Simulation summary

With HSE, we obtain for ScSbIn2O6 (R3) (remark: doubtful: it includes the strain energy of another functional's geometry) an enthalpy of formation of -2.0 eV/atom.
Calculations on LaNiGeN (P4/nmm) with r²SCAN yield a DOS near EF (about ±0.2 eV) of 0.476 states/eV per atom.